Calculated properties

| Compound | Space group | Functional | ΔEf [eV per atom] |
|---|---|---|---|
| CoGe4 | P3_121 | r²SCAN+rVV10 | 0.1 |